Computed values

LDA predicts that Zn2HgS2Se [Cm] has a mean distance from the Zn site to its 4 nearest neighbours of 2.341 Å.
rev-vdW-DF2 predicts that ZnGeO2 [Cm] has a mean distance from the Zn site to its 4 nearest neighbours of 2.074 Å.
r2SCAN gives Zn5Se2Te3 [Cm] a mean distance from the Zn site to its 4 nearest neighbours of 2.572 Å.
PBEsol predicts that Zn3HgSe4 [Pm] has a mean distance from the Zn site to its 4 nearest neighbours of 2.453 Å.
PBEsol predicts that Zn6SeTe5 [Cm] has a mean distance from the Zn site to its 4 nearest neighbours of 2.598 Å.
PBEsol gives ZnSnO3 [C2/m] a mean distance from the Zn site to its 4 nearest neighbours of 1.955 Å.
PBE predicts that Zn5MnSe2Te4 [Cm] has a mean distance from the Zn site to its 4 nearest neighbours of 2.623 Å.
PBEsol predicts that Zn4SSe3 [Cm] has a mean distance from the Zn site to its 4 nearest neighbours of 2.411 Å.
r2SCAN+D3(BJ) predicts that ZnSnO2 [P2_1/m] has a mean distance from the Zn site to its 4 nearest neighbours of 2.036 Å.
PBEsol gives Zn4Se3Te [Cm] a mean distance from the Zn site to its 4 nearest neighbours of 2.488 Å.